DFT results

With r²SCAN, we obtain for AlSrSiO4F in C2/c a mean distance from Sr to its 7 nearest neighbours of 2.502 Å.